## Rb4AuBr2Cl (P2/m)
LDA results
mean atomic volume: 35 Å3/atom

## monoclinic ordered CdSe0.75Te0.25 (Cm)
HISS results
calculated band gap: 1.6 eV

## orthorhombic ordered In0.75Ga0.25P (Amm2)
mBEEF results
remark: doubtful: it includes the strain energy of another functional's geometry
formation enthalpy: -0.3 eV/atom

## monoclinic RuAl7 (P2/m)
HSEsol+SOC results
density of states within about 0.2 eV of the Fermi energy: 0.341 states/eV per atom